Computed values

HSE06 gives MgHfN2 (I41/amd) a computed band gap of 1.8 eV.
HSE06 gives NaInSn2 (P212121) a computed band gap of 0.5 eV.